Nb2Mn3Rh (P63/mmc) was studied in r²SCAN, where its first-neighbor distance r(Mn–Mn) equals 2.44 Å, its nearest-neighbour bond length d(Mn–Rh) equals 2.53 Å and its nearest-neighbour bond length d(Nb–Mn) equals 2.93 Å.
Within r²SCAN, Hf8Pd3Cu (P4/mmm, No. 123) is found to have a nearest-neighbour bond length d(Hf–Cu) of 2.85 Å and a nearest-neighbour bond length d(Hf–Pd) of 2.87 Å.